SrPt₆B₄ (space group #164) by DFT (r2SCAN) => states at Fermi level with spin-orbit coupling 0.30 per eV per atom